Simulation summary

Q: What does r2SCAN+rVV10 give for a single W adatom at a close-packed step of V(110) (remark: this method missed its lab check on metal adatoms; the adatom is metastable, as it's lower once it enters or rearranges the surface)?
A: The adatom adsorption energy at the lower step edge, referenced to the isolated atom (negative if bound) is -7.023 eV.